According to HSE, Li_Al in w-AlN (charge +1, spin 3/2, about C3v symmetry, nucleus: N with 4 Al at 1.88 to 1.90 Å, 2.93 Å from the atom with the most spin, mean of 6 alike) has a ¹⁴N isotropic hyperfine coupling constant of 0.79 MHz, a nitrogen-14 anisotropic hyperfine parameter (A∥ − a)/2 of 0.85 MHz, an e²Qq/h (¹⁴N) of 0.20 MHz, an EFG asymmetry parameter η of 0.38, an integrated spin magnetization in the atom's Voronoi volume of 0.043 electrons and a l = 0 projected spin population in the atom's PAW sphere of 0.001 electrons.

According to PBEsol on HSE06 geometries, As on N's site next to Ca on Ga's site in wurtzite GaN (P63mc) (charge +2, spin 1/2, about C1 symmetry, nucleus: N with 1 As at 1.88 Å, 2 Ga at 1.95 to 1.96 Å and 1 Ca at 2.22 Å, 1.88 Å from the atom with the most spin) has a ¹⁴N isotropic hyperfine coupling constant of 2.32 MHz, a nitrogen-14 anisotropic hyperfine parameter (A∥ − a)/2 of 5.07 MHz, an e²Qq/h (¹⁴N) of 3.49 MHz and an integrated spin magnetization in the atom's Voronoi volume of 0.098 electrons.